With HSE06 on r2SCAN geometries, we obtain for an O atom (bonded to 1 In, 1 Ga and 2 Zn; 3.04 Å from the defect) at an O vacancy (charge 0; the missing O was bonded to 2 Ga and 1 Zn; nearest metals Ga at 1.5 Å, Ga at 1.5 Å, Zn at 2.0 Å, Ga at 2.9 Å and Zn at 3.5 Å) in a-InGaZnO (In:Ga:Zn = 1:3:2) (remark: such values missed their lab check; a learned potential made the glass) a ¹⁷O quadrupole coupling C_Q (eQV_zz/h) of -2.86 MHz.
With r2SCAN+rVV10, we obtain for the reaction Si-Si + H2 → Si-H + H-Si of one molecule with one Si-Si bond in x = 1.75 composition of a-SiOₓ modeled by Si₄₀O₇₀ (at a 2.37 Å bond chosen for low transition-state and product energies, attacked Si: 3 O + 1 Si, leaving Si: 3 O + 1 Si at 107°, 110° and 112° to the bond) (remark: the glass is a bond-switching model; other bonds change too) a zero-point energy correction to the transition-state energy relative to the free gas and the empty glass of 0.12 eV.
Calculations on a shorted metal/AlN/metal structure ((0001)-oriented wurtzite film, Ru(0001) electrodes) (8 cation planes thick, hcp Ru strained to fit the film, abrupt single-domain model, with 1/3 H added for each outermost cation at its top interface, polarized toward the top interface) with LDA on r2SCAN+rVV10 geometries (remark: not checked against measurements; sensitive to the k-mesh in the reference capacitor) yield a ΔΦBn (top interface, vs. stoichiometric interface) of -0.09 eV.
With BEEF-vdW on rescaled rev-vdW-DF2 geometries, we obtain for Cu substituting for one Si atom at a depth of 3.4 Å in Si/Ti-terminated TiSi(210) (cell axes ordered b < c < a) (remark: the same calculation in rev-vdW-DF2 missed its lab check on pure metals) an E_f(Cu_Si) with respect to solid Cu and Si of 1.46 eV and an E_seg (vs. equivalent site 5.0 Å deep, negative when this site is preferred) of 0.05 eV.
With DD-r2SCAN, we obtain for the H–Hf complex (Hᵢ–Hf_Al) in θ-aluminum oxide in C2/m (ground-state structure at each charge state q) (remark: the supercell may bias an open shell's anisotropy; not checked against measurements) a minimum principal component of the elastic dipole tensor, charge state -1, Fermi level at the valence band maximum (positive for expansion) of 18.4 eV, an intermediate principal component of the defect elastic dipole in charge state -1, Fermi energy at the valence-band maximum, positive for a defect that expands the host of 22.2 eV and a largest principal value of the elastic dipole tensor in charge state -1 with the Fermi level at the VBM (positive for lattice expansion) of 24.0 eV.
With ωB97M-V/SMD//B3LYP-D4, we obtain for the aqueous oxidation of the Si-H bond of Si(SiH3)2(OH)-H (a cluster model of silicon) by peracetic acid with HF (3 further explicit waters, etchant at 1 mol/L, its parts already together, multistep oxidation) (remark: this method missed its lab check) an Eel(reactant complex) − Eel(separated reactants) of -41.3 kJ mol⁻¹, an electronic energy of TS1 (Si–O bond formation and H transfer) relative to the separated reactants of 7.8 kJ mol⁻¹, an electronic energy ΔE of the first intermediate (an adduct) with the separated reactants as zero of 6.6 kJ mol⁻¹, an electronic energy of the transition state involving 4 hydrogen transfers (TS2) referenced to the infinitely separated reactants of 9.6 kJ mol⁻¹, a ΔEel(separated reactants → adduct IM2) of -18.0 kJ mol⁻¹ and an electronic energy of the third transition state relative to the separated reactants (H-O forms, Si-H breaks, O-O breaks and 3 H transfers) of 52.7 kJ/mol.
With r2SCAN+rVV10, we obtain for the etch step (*O)2SiF2 + HF(g) + HF(g) → (*O)SiF3 + *OH + HF(g) (HF breaking the Si-O back bond, with a second HF as the proton's relay; once the site has reacted with 2 HF) on dehydroxylated α-quartz SiO₂(0001) with siloxane bridges (lateral cell size: 1.44 nm²) a lower limit of the transition-state imaginary vibrational frequency of 671 cm-1.
With HSE06, we obtain for interstitial Fe (Feᵢ) in trigonal tellurium a nearest-neighbour Fe–Te distance, charge state +2 of 2.66 angstrom and a nearest-neighbour Fe–Te distance, charge state +1 of 2.58 angstrom.
With rev-vdW-DF2, we obtain for P at a subsurface interstitial site of the C54-phase TiSi₂(131) surface terminated by both Si and Ti (a < b < c axes, 1.4 P atoms/nm² coverage, favoured site 2.15 to 4.3 Å below the surface) (remark: metastable, as a structure with a displaced host atom lies over 1 eV lower) a perpendicular height of phosphorus measured from the outermost atoms of the clean surface of -3.41 angstrom, a distance from the phosphorus atom to its nearest silicon neighbor of 2.20 angstrom, a distance from the phosphorus atom to its nearest titanium neighbor of 2.25 angstrom and an AIM atomic charge q_P of -1.43 e.
With r2SCAN-D4//ωB97X-D3(BJ), we obtain for the product complex of the gas-phase ligand exchange Mo(CH3)3Cl2 + Al(CH3)3 → Mo(CH3)4Cl + Al(CH3)2Cl (doublet) (remark: not checked against measurements) a H − H(separated reactants) at 298 K of -85.8 kJ mol⁻¹.
With r2SCAN ΔSCF on r2SCAN+rVV10 geometries, we obtain for an N atom (in C9H24N3Zr; bonded to 2 C and Zr, and to Zr of the surface) of the adsorbed product of the step O-H* + Zr(NEtMe)4 → O-Zr(NEtMe)3* + HNEtMe on hydroxylated monoclinic ZrO2(001), with 7.5 bridging OH per nm² (coverage 0.93 per nm²) (remark: its lab check passed, but had no case like this; the product may have lower forms) a N 1s binding energy (referenced to the vacuum level of the adsorbate-free surface, calibrated to one measured line) of 402.57 eV.
Calculations on TaF* → Ta* + F* bond scission on Al-terminated Al₃Ta (110) pre-covered with 8.6 F nm⁻² (periodic surface cell of 1.4 square nanometres) with harmonic transition-state theory on rev-vdW-DF2 (remark: this method missed its lab check on clean surfaces' barriers; the surface itself rearranges; the layer rearranges into a higher form than its reference, and a lower one may exist; the barrier may be too high, as the path starts above the reactants' lowest state; the saddle has no imaginary mode on a rigid slab; may be too fast, as any rise to the separated fragments isn't counted) yield a log10 of the rate constant of the forward reaction in s⁻¹ at 200 °C of -11.4, a log10 of the rate constant of the forward reaction in s⁻¹ at 300 °C of -7.2 and a log10 of the rate constant of the forward reaction in s⁻¹ at 400 °C of -4.3.
Calculations on V_O near an interface of HfO₂/SiO₂/Si(110) (0.5 Å into the amorphous SiO2 from interface 1, the upper (110) face of Si against SiO2, total charge 0, reaction: Si-Si + HF → Si-F + H-Si) with r2SCAN (remark: one path at one site in one model; only H's modes are counted; not checked against measurements) yield a ΔZPE of the forward barrier for H of -0.099 eV, a ZPE correction to the forward barrier (D) of -0.070 eV, a zero-point shift of the backward barrier, protium of -0.073 eV, a zero-point energy correction to the reverse barrier for deuterium of -0.051 eV, a zero-point energy contribution to ΔE of reaction, with hydrogen of -0.026 eV and a ZPE correction to ΔE_rxn with D in place of H of -0.019 eV.
Calculations on the dissociation of adsorbed CH₃CH₂I into adsorbed C₂H₅ and I on CO-precovered Rh(111) (9.9 CO per nm²) (periodic surface cell of 1.01 square nanometres) with rev-vdW-DF2 (remark: not checked against measurements) yield an energy change of the surface reaction, each species adsorbed on its own of -0.09 eV.
With ωB97M-V/SMD//B3LYP-D4, we obtain for the second transition state in the aqueous cleavage of the Ti-O bond of TiF3-OSi(OH)3 (a cluster model of a silicate of Ti) by HF with H3O⁺ (3 further explicit waters, etchant at 1 mol/L, its parts already together, a path on which the metal first binds the new group; at this point: H transfer) a Ti-O WBO (bond to leaving group) of 0.42, an IAO net charge q(Ti) of the central atom of 1.67 e and a leaving O atom charge (IAO) of -0.93 e.
Calculations on a substitutional Mn impurity at the Al site (MnAl) in rhombohedral perovskite LAO (M_tot = 3 μ_B at q = +1, M_tot = 4 μ_B at q = 0) with r2SCAN + one-dimensional multiphonon theory with HSE06 coupling (remark: a lower electronic state was found; from an extrapolated curve; other routes probably dominate; such values missed their lab check badly, and real capture can be far faster) yield a direct MPE electron capture cross section at 300 K (initial charge +1) of 1.1e-17 cm².
Calculations on V_O+2H near the interface of a-HfO₂ on a-SiO₂ (model 2) (1.0 Å from interface 1 on the amorphous HfO₂ side) with HISS (remark: one site in one model; a metastable level in HSE06; the same calculation in HSE06 missed its lab check) yield a thermodynamic charge-state transition energy (+2/+1) measured from the valence band top of amorphous HfO₂ of 5.36 eV and a thermodynamic charge-state transition energy (+1/0) measured from the valence band top of amorphous HfO₂ of 2.32 eV.
With r2SCAN+rVV10, we obtain for the reaction Si-F + H2S → Si-SH + HF of one molecule with one Si-F bond in fluorine-doped silicate glass (SiOF) with 7 at% F (Si₃₆F₈O₆₈ supercell) (at one 1.58 Å bond picked as typical, with the attacked Si bonded to F at 1.58, O at 1.60, O at 1.60 and O at 1.62 Å, and the leaving F to 1 Si, with the molecule beside it, before it reacts) (remark: the glass is a bond-switching model) a distance of the departing fluorine atom from the attacked silicon atom of 1.58 angstrom, an internuclear distance r between the attacked silicon and the sulfur of the attacking molecule of 5.29 angstrom, an interatomic distance between the reacting molecule's S and the migrating H of 1.34 angstrom and a F(leaving)–H(transferred) distance of 5.30 angstrom.
With dielectric-dependent r2SCAN hybrid on r2SCAN geometries, we obtain for beryllium interstitial at the Sb-core 30-degree Shockley partial in GaSb (gallium antimonide) in F4̄3m (Burgers vector 1/6⟨112⟩, line along ⟨110⟩, glide plane (111), core structure: glide set, with its core atoms paired along the line, one defect per 17.3 Å of line) (remark: the same calculation in r2SCAN missed its lab check in Si; an electronic state is unsure) a dislocation binding energy of the defect with charge 0, positive if attractive of 0.90 eV.
With r2SCAN+rVV10//rev-vdW-DF2, we obtain for IrCl3 adsorbed on Si-terminated IrSi(011) (axes b < a < c) precovered with 3.8 N(CH3)2 per nm² (periodic surface cell of 1.57 square nanometres) (remark: the same calculation in rev-vdW-DF2 missed its lab check on clean surfaces; the layer rearranges into a higher form than its reference, and a lower one may exist; an adsorbed state may be short-lived; it may split as it lands; a bond is so stretched that an adsorbate may be little more than its pieces) an adsorption energy penalty vs. the clean surface (positive = weaker binding) of 0.55 eV.
With B3LYP-D4/C-PCM, we obtain for the third transition state in the aqueous cleavage of the Hf-O bond of Hf(OH)3-OZr(OH)3 (a cluster model of doped or mixed HfO2) by H2O2 (keeping its O-O bond) (3 further explicit waters, etchant at 1 mol/L, a path on which the metal first binds the new group; at this point: H transfer) a length of the Hf–O bond to the leaving group of 2.173 angstrom and an imaginary-mode frequency νi (magnitude) of 463 cm-1.
Calculations on an O atom (neighbours Ga at 1.91 Å (which has 4 O), Zn at 2.01 Å (3 O), Zn at 2.01 Å (4 O), Zn at 2.01 Å (4 O); 2.94 Å from the defect) at an O vacancy holding one H (charge +1; as H on metal; the missing O was bonded to 1 Ga and 3 Zn; nearest metals Zn at 1.7 Å, Zn at 2.3 Å, Zn at 2.5 Å, Zn at 2.6 Å and Ga at 3.3 Å) in amorphous Ga-Zn mixed oxide with a molar Ga-to-Zn ratio of 1:2 with HSE06 on r2SCAN geometries (remark: such values missed their lab check; a learned potential made the glass; includes a lasting rearrangement of the glass) yield a ¹⁷O quadrupole coupling C_Q (eQV_zz/h) of 2.15 MHz and a ηQ of 0.82.
Calculations on Rh on Ti's site in rutile TiO2 in P42/mnm (net spin 2 μB at charge +1 and 1 μB at charge 0, in a metastable form at charge +1 and 0) with r2SCAN (remark: depends on the cell's size; such values missed their lab check) yield an energy released on relaxing charge state +1 from the equilibrium geometry of charge state 0 to its own of 0.54 eV, an electron–phonon coupling strength (Huang–Rhys factor) in charge state +1, from the geometry of charge state 0 of 10, a ħΩ (charge +1, +1/0 configuration coordinate) of 39 meV, an energy released on relaxing charge state 0 from the equilibrium geometry of charge state +1 to its own of 0.57 eV, an electron–phonon coupling strength (Huang–Rhys factor) in charge state 0, from the geometry of charge state +1 of 11 and a ħΩ (charge 0, +1/0 configuration coordinate) of 40 meV.
With r2SCAN on HSE06 geometries, we obtain for Be on Si's site next to Ti on Si's site in 4H-SiC in P63mc (4H polytype, charge 0, spin 1, on the hexagonal site of Si and the quasi-cubic site of Si, about Cs symmetry, nucleus: Si with 4 C at 1.86 to 1.90 Å, 1.86 Å from the atom with the most spin, mean of 2 alike) (remark: the isotropic part lacks core polarization) an isotropic hyperfine constant a(²⁹Si) of 12.5 MHz and an anisotropic ²⁹Si hyperfine constant b (A∥ = a + 2b) of 0.27 MHz.
With r2SCAN, we obtain for TiN (titanium mononitride) in Fm3̄m (pure shear stress on the (111) plane in the [11̄0] direction) (remark: past the first instability in r2SCAN) a lowest phonon frequency at 21% shear strain (small-supercell wavevectors, translational modes excluded, negative if imaginary) of -3.27 THz.
Calculations on a surface Si atom (bonded to 3 N, and to C of the adsorbate; 0.2 Å below the adsorbate-free surface's top heavy atom) beside reacted SiH(NMe2)3 (split into C6H18N3Si (on N and Si) and H (on N)) on bare β-Si3N4(0001) (coverage 0.67 per nm²) with r2SCAN ΔSCF on r2SCAN+rVV10 geometries (remark: its lab check passed, but had no case like this; the surface is metastable, as it has a lower form; other products may be lower) yield a Si 2p3/2 binding energy (referenced to the vacuum level of the adsorbate-free surface, calibrated to one measured line) of 105.96 eV, a Si 2p3/2 chemical shift referenced to the substrate's own Si 2p3/2 line of -0.85 eV, an initial-state part of BE(Si 2p3/2) − BE(substrate Si 2p3/2) of -0.83 eV and a ΔBE_final(Si 2p3/2) vs. substrate peak of -0.02 eV.
Calculations on the reaction NiCp(NO)* → Ni(NO)* + (Cp)* on Ni-terminated δ-Ni2Si(100) (axes b < a < c) precovered with 4.8 I per nm² (periodic surface cell of 1.05 square nanometres) with r2SCAN+rVV10//rev-vdW-DF2 (remark: the same calculation in rev-vdW-DF2 missed its lab check on clean surfaces' barriers; the saddle has no imaginary mode on a rigid slab; the clean surface was searched harder than the layer; it binds differently on the clean surface) yield a transition-state destabilization relative to the clean surface, both energies referenced to the gas (positive = less stable) of 1.29 eV.
With LAK on r2SCAN geometries, we obtain for an O atom (bonded to 3 In; 3.56 Å from the defect) at interstitial H (charge -1; as H on metal; nearest metals Zn at 1.6 Å, In at 2.0 Å, In at 3.3 Å, In at 3.3 Å and Zn at 3.4 Å) in amorphous In-Ga-Zn oxide (In:Ga:Zn = 5:1:6) (remark: such values missed their lab check; a learned potential made the glass; usually not the lowest form at this charge) a ¹⁷O quadrupole coupling C_Q (eQV_zz/h) of 4.44 MHz.
Calculations on the reaction Co(C5H5)(CO)* → Co(C5H5)* + CO* (further dissociation; following CoCp(CO)2 → Co(C5H5)(CO)* + CO*; the grafted Co is bonded to four W of the surface) on clean tungsten (110) surface (1.13 nm² simulation cell) with r2SCAN+rVV10 yield a net Bader charge of the reacting Co atom at the saddle point of 0.00 e and a net Bader charge of the reacting C atom at the saddle point of 0.10 e.
With r2SCAN, we obtain for Nb-site La in amorphous Ni₆₀Nb₄₀ (arithmetic mean over sites) (remark: not checked against measurements; a learned potential made the glass; only 2 sites gave a value) an energy of substitution with La and Nb chemical potentials taken from the bulk elements of 1.37 eV.
Calculations on an ordered monolayer of the amine C6H7N (R-NH2 → RNH2*, R = phenyl) on pristine (111) facet of Ir (5.24 × 10¹⁴ molecules/cm², 2 per cell) with BEEF-vdW on rev-vdW-DF2 geometries (remark: not checked against measurements) yield a WF of the uncoated surface of 5.72 eV.
With PBEsol on HSE06 geometries, we obtain for an O vacancy (charge 0; 2.8 Å into the amorphous Al2O3 from the interface; nearest its centre are Al at 1.2 Å, Al at 1.8 Å and Al at 2.2 Å) in a stack of Al2O3 on As-terminated In0.5Ga0.5As(001) (remark: atoms' shifts narrowly missed their lab check; one small model of the interface; the alloy is an ordered stand-in) an initial-state Al 2p BE with the defect minus that without it, for one atom 1.2 Å from the defect center of -0.41 eV, an initial-state Al 2p BE with the defect minus that without it, for one atom 1.8 Å from the defect center of 0.04 eV, an initial-state Al 2p BE with the defect minus that without it, for one atom 2.2 Å from the defect center of 0.04 eV, an initial-state O 1s BE with the defect minus that without it, for one atom 2.4 Å from the defect center of 0.12 eV, an initial-state O 1s BE with the defect minus that without it, for one atom 2.5 Å from the defect center of 0.37 eV and an initial-state O 1s BE with the defect minus that without it, for one atom 2.6 Å from the defect center of -0.04 eV.